Formula & Space group & Theory & Remark & Maximum zone-center phonon frequency (no LO-TO splitting) [1/cm] \\
\hline
CuHf$_4$Pd & P4/mmm & PBEsol & without LO-TO splitting & 166 \\
ordered MoS$_{0.6}$Se$_{1.4}$ & Cm & rVV10 & without LO-TO splitting & 400 \\
Ge$_2$Ru$_3$Ta & P4/mmm & PET-OMAD-S (machine-learned potential) & without LO-TO splitting & 256 \\
AgIrLa$_2$ & R$\bar{3}$m & SevenNet-0 (machine-learned potential) & without LO-TO splitting & 129 \\
MgSe$_2$Zr & P6$_3$/mmc & PBEsol & without LO-TO splitting & 338 \\
Au$_2$In$_7$Sr$_3$ & C2/m & PET-MAD-S 1.6 (machine-learned potential) & without LO-TO splitting & 174 \\
RhNi3 & I4/mmm & PBEsol & without LO-TO splitting & 274 \\
IrRh$_2$Ti$_3$ & P4/mmm & MACE-MPA-0 (machine-learned potential) & without LO-TO splitting & 246 \\
Br$_2$INa & P6$_3$/mmc & PET-OMat-S (machine-learned potential) & without LO-TO splitting & 202 \\
Ca$_2$IrMg$_3$ & P6$_3$/mmc & PET-OMat-S (machine-learned potential) & without LO-TO splitting & 344 \\
NiRu$_3$ & P$\bar{6}$m2 & SevenNet-0 (machine-learned potential) & without LO-TO splitting & 362 \\
CHf$_2$N$_2$Nb$_2$ & Imm2 & PET-OMat-S (machine-learned potential) & without LO-TO splitting & 598 \\
Sb$_3$Ti$_5$ & I4/mcm & PET-OMat-S (machine-learned potential) & without LO-TO splitting & 296 \\
MoNb$_{11}$ & Cmmm & PBEsol & without LO-TO splitting & 230 \\
Pd7In & I4/mmm & PBEsol & without LO-TO splitting & 219 \\
Ge$_5$S$_2$Se$_2$Te & Cm & MACE-MPA-0 (machine-learned potential) & doubtful: it relaxed to a cell whose proportions differ from the given one's by over 8%; without LO-TO splitting & 246 \\
Ca$_6$OSn$_2$ & Fm$\bar{3}$m & SevenNet-l3i5+D3(BJ) (machine-learned potential) & without LO-TO splitting & 274 \\
MgPb$_3$S$_5$Sn & R3m & PBEsol & without LO-TO splitting & 275 \\
AuInTe$_3$Zr & P2$_1$/m & PBEsol & without LO-TO splitting & 213 \\
CsZnAs & C2/m & PET-OMat-S (machine-learned potential) & without LO-TO splitting & 236 \\
CdSnO3 & R3c & PBEsol & without LO-TO splitting & 676 \\
Fe3As & P63/mmc & MACE-MPA-0 (machine-learned potential) & without LO-TO splitting & 196 \\
Ag$_2$SiTe$_3$ & P2$_1$/c & PBEsol & without LO-TO splitting & 368 \\
AgCo$_2$Ni & I4/mmm & EAM (force field) & without LO-TO splitting & 259 \\
CaY2Au2CuIn3 & Amm2 & PET-OMat-S (machine-learned potential) & without LO-TO splitting & 188 \\
HfNiSi$_3$Ti & Amm2 & MACE-MPA-0 (machine-learned potential) & without LO-TO splitting & 317 \\
Cu$_4$Pd$_5$W & P4/mmm & EAM (force field) & doubtful: it relaxed to a cell whose proportions differ from the given one's by over 8%; without LO-TO splitting & 235 \\
B2NP & Pmc21 & PBEsol & without LO-TO splitting & 956 \\
Mg$_2$Pd$_3$Sb & P$\bar{3}$m1 & PBEsol & without LO-TO splitting & 266 \\
Fe$_2$Ni$_2$PdPt & P4/mmm & PBEsol & without LO-TO splitting & 276 \\
CLa$_3$Sb & P6$_3$/mmc & PBEsol & without LO-TO splitting & 507 \\
Bi$_3$Sb$_2$Te$_2$ & C2/m & PET-MAD-S 1.6 (machine-learned potential) & without LO-TO splitting & 150 \\